GGA-PBEsol run on ordered W0.25Mo0.75S0.25Se1.75 [Pm], Sb_Mo center (site 1 of 3), substituted fraction x = 1/12 (remark: doubtful: it includes the strain energy of another functional's geometry) finished: substitution energy = 4.7 eV
SevenNet-l3i5+D3(BJ) (machine-learned potential) run on InAl6P4As3 [R3m], S_P center (site 3 of 4), substituted fraction x = 1/12 finished: substitution energy = -0.6 eV
r²SCAN run on Mg2Zn5S7 [R3m], Cd_Zn center (site 5 of 5), substituted fraction x = 1/15 finished: substitution energy = 0.4 eV
r²SCAN+D3(BJ) run on Mg2LaAg [F-43m], K_La center, substituted fraction x = 1/8 finished: substitution energy = 2.1 eV
HSE run on Sr6SeTe5 [C2/m], I substituting for Te (site 1 of 3), 1 in 15 (remark: doubtful: it includes the strain energy of another functional's geometry) finished: substitution energy = 1.1 eV
PET-OMAD-S (machine-learned potential) run on 1T-niobium disulphide [P-3m1], Pd_Nb center, substituted fraction x = 1/9 (remark: doubtful: it includes the strain energy of another functional's geometry) finished: substitution energy = 3.2 eV
MS-B86bl run on wurtsalt ZnZrN2 [P3m1], Si_N center (6-fold site), substituted fraction x = 1/18 (remark: doubtful: it includes the strain energy of another functional's geometry) finished: substitution energy = 3.7 eV
MACE-MPA-0 (machine-learned potential) run on MnNi3 [P63/mmc], Fe substituting for Mn, 1 in 6 finished: substitution energy = 0.1 eV
SevenNet-0 (machine-learned potential) run on B2 ruthenium aluminide [Pm-3m], Nb_Al center, substituted fraction x = 1/16 finished: substitution energy = 0.0 eV
GGA-PBEsol run on BaCrS2 [P4/nmm], Y_Ba center, substituted fraction x = 1/8 (remark: doubtful: it includes the strain energy of another functional's geometry) finished: substitution energy = 1.0 eV
r²SCAN+D3(BJ)+SOC run on Y5Zr3N8 [R-3m], Ta_Zr center, substituted fraction x = 1/6 (remark: doubtful: it includes the strain energy of another functional's geometry) finished: substitution energy = 1.9 eV
MACE-MPA-0 (machine-learned potential) run on Mg2ScCu [C2/m], Li_Mg center (12-fold site), substituted fraction x = 1/16 finished: substitution energy = 0.3 eV